DFT results

bare, unpassivated (100) TiN, surface Ti atom (bonded to 5 N, and to Cl of the adsorbate; level with the adsorbate-free surface's top heavy atom) beside reacted SiMe3Cl (split into C3H9Si (on N and Ti) and Cl (on Ti)), at a coverage of 0.86/nm²
functional: PBEsol ΔSCF on r2SCAN+rVV10 geometries
remark: its lab check passed, but had no case like this; other products may be lower
ΔE_B(Ti 2p3/2) relative to the substrate line: 0.34 eV